DFT results

Compound	System	Functional	Remark	Core-level Ru 3d5/2 binding energy (from the Fermi level, calibrated to one measured line) [eV]	Core-level Ru 3d5/2 binding-energy shift (relative to the substrate's own line) [eV]
clean Ru(0001)	surface Ru atom (bonded to 9 Ru, and to O and Ru of the adsorbate; 0.1 Å above the adsorbate-free surface's top heavy atom) beside the adsorbed product of the step RuO4 → RuO3* + O*, adsorbed at a surface density of 0.99 × 10¹⁴ per cm²	PBEsol ΔSCF on r2SCAN+rVV10 geometries	its lab check passed, but had no case like this; the product may have lower forms	280.14	0.15